{"formula": "LiF surface with (100) orientation", "case": "ligand transfer F* + AlCl(CH3)2 → CH3* + AlFCl(CH3), which hands CH3 to a top Li atom (originally bonded to 5 F), 1.18 nm² cell", "xc": "rev-vdW-DF2//r2SCAN+rVV10", "remark": "not checked against measurements", "binding energy of the reactant on the surface before reaction (negative if bound) [eV]": -1.19, "energy change of reaction, separated reactants to products after desorption [eV]": 1.64, "reaction energy from the separated reactants to the adsorbed products, before desorption [eV]": 0.29, "E_des of the gaseous product [eV]": 1.35}
{"formula": "the asymmetric 68° grain boundary (6 1 -13)/(-6 5 -7) in D022 Al3Ti", "xc": "PBEsol", "remark": "not checked against measurements", "excess energy of the grain boundary per unit area [J/m^2]": 1.37}
{"formula": "F-43m SiGe containing 7.3×10²⁰ cm⁻³ of N_Ge defects (3.12% of Ge sites)", "case": "ordered alloy, periodic array of neutral dopants, at the undoped r2SCAN lattice, site symmetry 3m, no spin-orbit coupling", "xc": "HSE06 on r2SCAN geometries", "remark": "not checked against measurements", "total magnetization per dopant atom [μB]": 1, "local magnetic moment of N [μB]": 0.05, "contribution of N's neighbours to the magnetic moment [μB]": 0.24}
{"formula": "glassy Na₂Si₂O₅", "case": "reaction Na-O + H2O → Na-OH + H-O of one molecule with one Na-O bond, at one 2.33 Å bond picked as typical, with the attacked Na bonded to 5 O, and the leaving O to 1 Si and 3 Na at angles of 94°, 101° and 113° to the bond", "xc": "r2SCAN+rVV10", "remark": "this method missed its lab check on reaction energies; a learned potential made the glass; other bonds change too; the search is unsure in glasses with a metal; the attacked bond doesn't fully break", "ΔG of reaction at 25 °C, 1 bar per gas [eV]": 0.95, "ΔG of reaction at 400 °C, 1 bar per gas [eV]": 1.57, "ΔG of reaction at 900 °C, 1 bar per gas [eV]": 2.35}
{"formula": "Si(100)-(2×1), with one Cl on each dimer atom", "case": "etch step (*Si)2(*SiCl)SnCl + HCl(g) → (*Si)(*SiCl)SnCl2 + *SiH (HCl breaking the Sn-Si back bond; Sn in place of the reacting Si atom), 1.18 nm² cell", "xc": "transition-state theory on RPBE//r2SCAN+rVV10", "remark": "r2SCAN+rVV10 missed its lab check on barriers; a higher saddle may lie on the way; a lower path may exist", "log10 of the reaction rate per free site in s⁻¹ from the gas phase at 1 Torr and 25 °C": -31.4, "log10 of the reaction rate per free site in s⁻¹ from the gas phase at 1 Torr and 250 °C": -16.7, "log10 of the reaction rate per free site in s⁻¹ from the gas phase at 1 Torr and 600 °C": -8.7}
{"formula": "the gas-phase dissociative ionization e⁻ + RuH2Cl → RuH2⁺ (rearranged) + Cl + 2 e⁻", "xc": "ωB97M-V//ωB97X-D3(BJ)", "remark": "not checked against measurements; a species has a lower, rearranged form", "thermodynamic threshold (T = 0 K) [eV]": 10.72}
{"formula": "Ir", "sg": "Fm3̄m, No. 225", "case": "H interstitial", "xc": "r2SCAN", "relaxation volume in a 216-site supercell [Å3]": 2.7, "distance from the point-defect atom to the closest iridium atom [angstrom]": 1.97, "Bader charge of the H defect atom [e]": -0.02}
{"formula": "Cu", "sg": "Fm3̄m, No. 225", "case": "decohesion at a (111) layer of antimony atoms substituting for copper, 4.52 Sb per nm² or 1 per 4 primitive cells of the plane, neutral cell, cut between atomic planes 2.06 Å apart", "xc": "PBEsol on rescaled r2SCAN geometries", "remark": "not checked against measurements", "relaxed work of separation W_sep (both surfaces combined) [J/m^2]": 1.899}
{"formula": "gas-phase dissociative electron attachment e⁻ + Co(MeCp)2 → Co(MeCp) + MeCp⁻", "xc": "r2SCAN-D4//ωB97X-D3(BJ)", "remark": "not checked against measurements", "thermodynamic threshold (T = 0 K) [eV]": 2.55}
{"formula": "α-AlF₃(011̄2) with one extra AlF₃ formula unit", "case": "reaction Al(CH3)2* + F* → AlF(CH3)2(g) at the added Al atom (originally bonded to 5 F), 1.92 nm² cell", "xc": "RPBE//r2SCAN+rVV10", "remark": "not checked against measurements", "etch product desorption energy [eV]": 1.65}
{"formula": "ZrO2", "sg": "Pca21", "case": "Si on O's site, on the 4a site with 3 Zr + 1 O neighbours at a mean 2.23 Å", "xc": "DD-RSH-CAM", "ε(+2/+4) − E_v [eV]": 4.22, "E_c − ε(+2/+4) [eV]": 2.25, "ε(0/+2) − E_v [eV]": 4.63, "E_c − ε(0/+2) [eV]": 1.84, "ε(−2/0) − E_v [eV]": 5.17, "E_c − ε(−2/0) [eV]": 1.30}
{"formula": "Si-for-Se substitution in a freestanding monolayer of InSe", "xc": "HSE06", "remark": "such values missed their lab check", "ε(0/+1) − E_v [eV]": 0.30, "donor ionization energy (0/+1) [eV]": 1.97, "(+1/0) charge transition level relative to the vacuum level [eV]": -6.13, "acceptor ionization energy (−1/0) [eV]": 1.82, "E_c − ε(−1/0) [eV]": 0.45, "(0/-1) charge transition level relative to the vacuum level [eV]": -4.61}